[HSE06 on r2SCAN geometries] InGaZnO₄ (amorphous, low density, 5.24 g/cm³), O atom (bonded to 2 In, 1 Ga and 1 Zn; to 1 In, 1 Ga and 2 Zn without the defect; 2.43 Å from the defect) at an O vacancy (charge +2; the missing O was bonded to 2 In and 1 Zn; nearest metals In at 2.0 Å, In at 2.1 Å, Zn at 2.3 Å, Ga at 3.1 Å and Zn at 3.2 Å) (remark: such values missed their lab check; a learned potential made the glass; includes a lasting rearrangement of the glass): quadrupole coupling C_Q of ¹⁷O = -3.59 MHz
[rev-vdW-DF2] Al/Sc-terminated Al₃Sc(111) with adsorbed CHNH₂: net Bader charge on the adsorbate = -1.34 e, work function change on adsorption (one adsorbate per 1.16 nm²) = -0.57 eV, highest harmonic wavenumber of the adsorbate = 3427 cm-1
[r2SCAN-D4/SMD//B3LYP-D4 with no outer waters] aqueous conversion of [Bi(SO4)(H2O)6]⁺ (capped trigonal prismatic, singlet, ligand bound by 1 sulfuryl O) to [Bi(SO4)(H2O)6]⁺ (square antiprismatic, singlet, ligand bound by 2 sulfuryl O), ligand, in any protonation state: sulfate (remark: not checked against measurements): standard Gibbs energy change at 25 °C = 3.7 kJ/mol
[DFT (PBEsol)] non-polar orthorhombic (Pbcn) HfO2, clamped to the polar phase's (001) plane at 0% biaxial strain, in its own lowest orientation (remark: not checked against measurements): calculated band gap = 4.65 eV
[RPBE//rev-vdW-DF2] reaction Mo(Cp)* → Mo(cyclo[CCHCHCHCH])* + H* on Mo(321): activation barrier from the adsorbed reactant = 0.54 eV
[ωB97M-V/SMD//B3LYP-D4] aqueous-phase scission of the silicon–oxygen bond in Si(OSiH₃)₂(OCH₃)-OSiH₃ (a molecular model for SiO₂) by the OH⁻ ion, 3 additional explicit H₂O, etchant at 1 mol L⁻¹, associative reaction path (remark: this method missed its lab check; the change with temperature is unreliable): Gibbs energy barrier at 80 °C (largest rise from the reactants or any minimum reached first) = 64.6 kJ/mol, log10 of the Eyring rate per bond in s⁻¹ (80 °C, 1 mol/L of etchant) = 3.3
[B3LYP-D4/C-PCM] second intermediate in the aqueous cleavage of the Si-N bond of Si(NH2)3-NHSi(NH2)3 (a cluster model of silicon nitride) by HF with H3O⁺, 3 further explicit waters, etchant at 1 mol/L, its parts already together, associative path; at this point: adduct: Si-N distance (bond to the leaving group) = 1.723 Å, Si-F distance (new bond) = 1.648 Å, angle between the new bond and the bond to the leaving group = 116 degrees
[CCSD(T)//ωB97X-D3(BJ)] dissociative (e,2e) ionization of gas-phase In(NH₃) to In⁺ and neutral NH₃ (remark: not checked against measurements): thermochemical threshold energy at 0 K = 5.98 eV
[LAK on r2SCAN geometries] SiGe (F-43m) with In on 0.926% of the Ge sites (2.2×10²⁰ cm⁻³), ordered alloy, periodic array of neutral dopants, at the undoped r2SCAN lattice, no spin-orbit coupling (remark: not checked against measurements): Fermi level below the valence band edge = 0.120 eV, Fermi level below the conduction band edge = 1.179 eV
[PBEsol on rescaled r2SCAN geometries (VASP)] InP [F4̄3m, #216], Be on In's site at the intrinsic stacking fault on (111), q = -1 (remark: not checked against measurements; uncertain by about 0.005 eV from the potential step across the fault): segregation energy (on the site nearest the fault plane, negative if bound, from the side of the polar fault on which the guest's energy is lower) = 0.053 eV, segregation energy (on the lowest site near the fault, negative if bound, from the side of the polar fault on which the guest's energy is lower) = 0.030 eV
[r2SCAN ΔSCF] a-In–Ga–Zn–O with cation ratio In:Ga:Zn = 1:1:4, Zn atom (with a share of the trapped electrons; neighbours O at 1.97, 2.09 and 2.11 Å; nearest metal Zn at 2.42 Å; 1.53 Å from the defect) at an O vacancy holding one H (charge -1; as H on metal; the missing O was bonded to 4 Zn; nearest metals Zn at 1.5 Å, Zn at 1.7 Å, In at 2.1 Å, Zn at 2.7 Å and Zn at 3.3 Å) (remark: not checked against measurements; a learned potential made the glass; it may ionize in a larger cell; metals trap two of the electrons, and in HSE06 such forms are almost never as stable as charge +1; without the cell's charged background, about 0.2 eV higher per unit of positive charge): core-level Zn 2p binding-energy shift (relative to its element's mean in the defect-free film) = -0.28 eV
[transition-state theory on rev-vdW-DF2//r2SCAN+rVV10] bare TiSi₂(001) in the C54 phase, MoF6 adsorbed, 1.57 nm² surface unit cell (remark: not checked against measurements; a lower, reacted state exists; includes a rearrangement of the surface; the adsorbed molecule has a nearly broken bond; the slab has a lower form): Arrhenius activation energy of molecular desorption (250 °C) = 3.63 eV, log10 of the rate constant of molecular desorption in s⁻¹ (150 °C) = -25.4, log10 of the rate constant of molecular desorption in s⁻¹ (250 °C) = -17.1, log10 of the rate constant of molecular desorption in s⁻¹ (350 °C) = -11.5, log10 of the rate constant of molecular desorption in s⁻¹ (450 °C) = -7.4
[r2SCAN+rVV10] otherwise H-covered Si(110), band of the rock of SiH3 bonded to Ge (4 modes per cell) at the reacting site after the step Si2H6(g) → SiH3* + SiH3* (at two bonded surface atoms (bare Ge and bare Ge)), 1.3 nm² cell (remark: not checked against measurements; this method's intensities are noisy on Si and Ge, and weak ones by twofold or more; the product may have lower forms): infrared intensity (per cell, field normal to the surface) = 2.4 km/mol
[r2SCAN on r2SCAN+rVV10 geometries] adsorbate-free Al(111), F atom (bonded to Al of the surface) of reacted WF6 (split into F5W (on Al) and F (on Al)), adsorption density 0.91 nm⁻² (remark: other products may be lower): Bader charge of F (ground state) = -0.88 e, Bader charge of F (with the core hole, counting its charge) = -0.07 e, adsorbate's gain of Bader electrons with the core hole (which overstates the charge transfer) = 0.33
[LAK on r2SCAN geometries] a-In–Ga–Zn–O with cation ratio In:Ga:Zn = 5:1:6, O atom (bonded to 1 In and 3 Zn at 1.99 to 2.25 Å), no defects, quench #4 (remark: such values missed their lab check; a learned potential made the glass): quadrupole coupling C_Q of ¹⁷O = -1.26 MHz
[ωB97M-V//ωB97X-D3(BJ)] gaseous GaH2(NMe3), name: dihydrido(trimethylamine)gallium (remark: not checked against measurements): vertical ionization energy = 6.29 eV, adiabatic ionization energy = 5.28 eV, adiabatic electron affinity = 0.56 eV, anion vertical detachment energy = 1.05 eV